At the r²SCAN+U level, CoPtO4 (P21/c, no. 14) shows a formation energy of -0.8 eV/atom.